Computed values

CoRhAs₂S₂ (space group No. 4) by LDA -> enthalpy of mixing ΔH_mix from the P213 end members RhAsS and CoAsS 16.82 meV atom⁻¹